DFT results

* Hhfac adsorbed on Ir(100), Hhfac: hexafluoroacetylacetone (enol): rev-vdW-DF2 (remark: this method missed its lab check on binding energies) ΔG of adsorption at 200 °C and a pressure of 10 Pa, harmonic adsorbate model -0.91 eV, ΔG of adsorption at 300 °C and a pressure of 10 Pa, harmonic adsorbate model -0.59 eV, ΔG of adsorption at 400 °C and a pressure of 10 Pa, harmonic adsorbate model -0.28 eV
* NH3 adsorbed on the Al/Cu-terminated (101) surface of θ-CuAl2: optB88-vdW//rev-vdW-DF2 (remark: the same calculation in rev-vdW-DF2 missed its lab check on binding energies) ΔG of adsorption at 200 °C and a pressure of 10 Pa, harmonic adsorbate model 0.30 eV, ΔG of adsorption at 300 °C and a pressure of 10 Pa, harmonic adsorbate model 0.52 eV, ΔG of adsorption at 400 °C and a pressure of 10 Pa, harmonic adsorbate model 0.74 eV
* cyclo[C(CO)CHCHCHCH] adsorbed on Rh(100): RPBE//rev-vdW-DF2 (remark: the same calculation in rev-vdW-DF2 missed its lab check on binding energies) ΔG of adsorption at 200 °C and a pressure of 10 Pa, harmonic adsorbate model -0.86 eV, ΔG of adsorption at 300 °C and a pressure of 10 Pa, harmonic adsorbate model -0.56 eV, ΔG of adsorption at 400 °C and a pressure of 10 Pa, harmonic adsorbate model -0.28 eV
* AlHF2 on Al-terminated NiAl(100): rev-vdW-DF2 (remark: this method missed its lab check on binding energies) ΔG of adsorption at 200 °C and a pressure of 10 Pa, harmonic adsorbate model -1.20 eV, ΔG of adsorption at 300 °C and a pressure of 10 Pa, harmonic adsorbate model -0.94 eV, ΔG of adsorption at 400 °C and a pressure of 10 Pa, harmonic adsorbate model -0.68 eV
* Al(N(CH3)2)3 adsorbed on Al-terminated D023-ZrAl3(110): RPBE//rev-vdW-DF2 (remark: the same calculation in rev-vdW-DF2 missed its lab check on binding energies) ΔG of adsorption at 200 °C and a pressure of 10 Pa, harmonic adsorbate model 0.41 eV, ΔG of adsorption at 300 °C and a pressure of 10 Pa, harmonic adsorbate model 0.72 eV, ΔG of adsorption at 400 °C and a pressure of 10 Pa, harmonic adsorbate model 1.03 eV
* HMe-amd adsorbed on Al/Ru-terminated RuAl(110), HMe-amd: N,N'-dimethylacetamidine: optB88-vdW//rev-vdW-DF2 (remark: the same calculation in rev-vdW-DF2 missed its lab check on binding energies) ΔG of adsorption at 200 °C and a pressure of 10 Pa, harmonic adsorbate model -0.46 eV, ΔG of adsorption at 300 °C and a pressure of 10 Pa, harmonic adsorbate model -0.14 eV, ΔG of adsorption at 400 °C and a pressure of 10 Pa, harmonic adsorbate model 0.18 eV
* Al(C2H5)2Cl on Al-terminated Ni2Al3(10-11): RPBE//rev-vdW-DF2 (remark: the same calculation in rev-vdW-DF2 missed its lab check on binding energies) ΔG of adsorption at 200 °C and a pressure of 10 Pa, harmonic adsorbate model 0.42 eV, ΔG of adsorption at 300 °C and a pressure of 10 Pa, harmonic adsorbate model 0.68 eV, ΔG of adsorption at 400 °C and a pressure of 10 Pa, harmonic adsorbate model 0.94 eV
* Al(C2H5)2Cl adsorbed on the Al/Sc-terminated Al3Sc(111) surface: r2SCAN+rVV10//rev-vdW-DF2 (remark: the same calculation in rev-vdW-DF2 missed its lab check on binding energies) ΔG of adsorption at 300 °C and a pressure of 10 Pa, harmonic adsorbate model -0.16 eV, ΔG of adsorption at 400 °C and a pressure of 10 Pa, harmonic adsorbate model 0.11 eV
* PtF4/Pt(111): optB88-vdW//rev-vdW-DF2 (remark: the same calculation in rev-vdW-DF2 missed its lab check on binding energies) ΔG of adsorption at 200 °C and a pressure of 10 Pa, harmonic adsorbate model -1.57 eV, ΔG of adsorption at 300 °C and a pressure of 10 Pa, harmonic adsorbate model -1.31 eV, ΔG of adsorption at 400 °C and a pressure of 10 Pa, harmonic adsorbate model -1.05 eV
* RuCp2 adsorbed on Ru(10-11): r2SCAN+rVV10//rev-vdW-DF2 (remark: the same calculation in rev-vdW-DF2 missed its lab check on binding energies) ΔG of adsorption at 300 °C and a pressure of 10 Pa, harmonic adsorbate model -0.19 eV, ΔG of adsorption at 400 °C and a pressure of 10 Pa, harmonic adsorbate model 0.06 eV
* Co(CO)3(NO) adsorbed on the Co/Si-terminated CoSi2(110) surface: rev-vdW-DF2 (remark: this method missed its lab check on binding energies; a bond is so stretched that an adsorbate may be little more than its pieces; a ligand is bound by another atom than usual) ΔG of adsorption at 200 °C and a pressure of 10 Pa, harmonic adsorbate model -0.93 eV, ΔG of adsorption at 300 °C and a pressure of 10 Pa, harmonic adsorbate model -0.62 eV, ΔG of adsorption at 400 °C and a pressure of 10 Pa, harmonic adsorbate model -0.32 eV